DFT-PBEsol predicts that N at the Σ13 (510)[001] STGB in fcc Cu (one segregated atom for every 0.98 nm² of boundary) (remark: the same calculation in r2SCAN missed its lab check) has a segregation energy from an interstitial site in bulk Cu (negative if bound) (most stable site) of -1.03 eV.